Computed values

[r2SCAN on HSE06 geometries] α-Ge, substitutional Fe dopant (FeGe), at the measured lattice, charge -2, spin 2, about D2d symmetry, nucleus: Ge with 4 Ge at 2.43 to 2.46 Å, 4.01 Å from the atom with the most spin, mean of 4 alike (remark: the isotropic part lacks core polarization): ⁷³Ge Fermi contact hyperfine interaction = -1.24 MHz, ⁷³Ge dipolar hyperfine constant T (A∥ = a_iso + 2T) = -0.11 MHz